Fe<sub>3</sub>Pt<sub>4</sub> (I4/mmm, no. 139)
functional: r2SCAN
theoretical density: 15.94 g cm⁻³
energy above the convex hull of competing phases: 76 meV atom⁻¹
E<sub>coh</sub> per atom: 5.50 eV per atom
density of states at the Fermi level: 0.55 per eV per atom

CrGeNi<sub>14</sub> (P4/mmm, no. 123)
functional: r2SCAN
theoretical density: 9.08 g cm⁻³
energy above the convex hull of competing phases: 31 meV atom⁻¹
E<sub>coh</sub> per atom: 4.56 eV per atom
density of states at the Fermi level: 1.06 per eV per atom

F<sub>6</sub>MgTi (R-3, no. 148)
functional: r2SCAN
theoretical density: 2.94 g cm⁻³
energy above the convex hull of competing phases: -62 meV atom⁻¹
E<sub>coh</sub> per atom: 5.21 eV per atom

D0a NbNi<sub>3</sub>
functional: r2SCAN
theoretical density: 9.28 g cm⁻³
E<sub>coh</sub> per atom: 5.38 eV per atom
density of states at the Fermi level: 0.631 per eV per atom

Rh<sub>48</sub>TiW<sub>15</sub> (Fmm2, no. 42)
functional: r2SCAN
theoretical density: 14.32 g cm⁻³
energy above the convex hull of competing phases: -4 meV atom⁻¹
E<sub>coh</sub> per atom: 6.33 eV per atom
density of states at the Fermi level: 0.72 per eV per atom

CdNi<sub>2</sub>Sr (Pmma, no. 51)
functional: PBEsol
theoretical density: 6.94 g cm⁻³
energy above the convex hull of competing phases: 20 meV atom⁻¹
density of states at the Fermi level: 0.72 per eV per atom

CTlZr<sub>3</sub> (Pm-3m, no. 221)
functional: r2SCAN
theoretical density: 8.52 g cm⁻³
energy above the convex hull of competing phases: 71 meV atom⁻¹
E<sub>coh</sub> per atom: 5.89 eV per atom
density of states at the Fermi level: 0.52 per eV per atom

Cu<sub>3</sub>O<sub>6</sub>Pb (Cmmm, no. 65)
functional: r2SCAN
theoretical density: 7.56 g cm⁻³
energy above the convex hull of competing phases: 31 meV atom⁻¹
E<sub>coh</sub> per atom: 3.88 eV per atom
density of states at the Fermi level: 0.23 per eV per atom